Computed values

4-atom Cu cluster adsorbed on H-passivated Si(100)-2×1, one H bonded to every dimer atom, unreacted with the surface
functional: HSE06+D3(BJ)//r2SCAN+rVV10
remark: the same calculation in r2SCAN+rVV10 missed its lab check; an atom lies within the surface; rests on an intact structure that is metastable against reacting with the surface; the flat form isn't level
E_upright/heaped − E_flat: 0.04 eV

Sn 3-atom cluster supported on TiN(111) with a complete F layer occupying the next layer of N sites, unreacted with the surface
functional: r2SCAN+rVV10
remark: this method missed its lab check; an idealized termination
E_upright/heaped − E_flat: 0.08 eV

Zn_6/β-Si3N4(10-10) with surface NH2 and NH densities of 4.5 and 4.5 nm⁻², respectively, unreacted with the surface
functional: PBEsol
remark: the same calculation in r2SCAN+rVV10 missed its lab check; a lower structure may have been missed; the flat form may be barely stable, or a saddle
E_upright/heaped − E_flat: -1.83 eV

adsorbed zinc cluster of 2 atoms on clean RuAl(110), unreacted with the surface
functional: RPBE
remark: the same calculation in r2SCAN+rVV10 missed its lab check
E_upright/heaped − E_flat: 1.07 eV

antimony cluster (n = 5) on a monolayer MoSe2 support, unreacted with the surface
functional: rev-vdW-DF2
remark: the same calculation in r2SCAN+rVV10 missed its lab check
E_upright/heaped − E_flat: -0.82 eV

bismuth cluster of 3 atoms on Ru(0001) precovered with a complete H layer in fcc threefold hollows, unreacted with the surface
functional: RPBE
remark: the same calculation in r2SCAN+rVV10 missed its lab check
E_upright/heaped − E_flat: 1.78 eV

a 5-atom Mg cluster on Ir(111), unreacted with the surface
functional: RPBE
remark: the same calculation in r2SCAN+rVV10 missed its lab check
E_upright/heaped − E_flat: 0.98 eV

a 4-atom Zn cluster on bare cubic TaN(100), distorted, unreacted with the surface
functional: PBEsol
remark: the same calculation in r2SCAN+rVV10 missed its lab check; a soft, vacancy-free slab, unlike the real crystal
E_upright/heaped − E_flat: 0.49 eV